Calculated properties

## In5Ga2P5As2 in R3m, -0.75% equibiaxial strain in (0001)
HSE results
volume per atom: 25 Å3/atom

## Ga3PAsN in Imm2
PET-OMAD-S (machine-learned potential) results
volume per atom: 18 Å3/atom

## GaAl3N4 in P-43m, -0.75% equibiaxial strain in (111)
PET-OMAD-S+D3(BJ) (machine-learned potential) results
volume per atom: 10 Å3/atom

## Cu2CdSiSTe2Se in Cm
LDA results
volume per atom: 23 Å3/atom

## SrScGa in P4/nmm
optPBE-vdW results
volume per atom: 29 Å3/atom

## Sc2NiSb in Amm2
AM05 results
volume per atom: 20 Å3/atom

## NaBiSn2O6 in Imm2
MACE-MPA-0 (machine-learned potential) results
volume per atom: 13 Å3/atom

## ScTi in P-3m1, 4 + 4 superlattice
LDA results
remark: doubtful
volume per atom: 19 Å3/atom